Calculated properties

formula & case & theory & remark & stable charge with the Fermi level at the VBM of amorphous InGa3Zn2O8 [e] & stable charge with the Fermi level at the CBM of amorphous InGa3Zn2O8 [e] \\
\hline
near-interface Mg_Ga in an a-HfO$_{2}$/a-InGa$_{3}$Zn$_{2}$O$_{8}$ stack & site in the amorphous InGa$_{3}$Zn$_{2}$O$_{8}$ film, 0.5 Å off interface 2, CN = 4 (O) & HISS & one site in one model; shallow levels aren't counted & 1 & -1 \\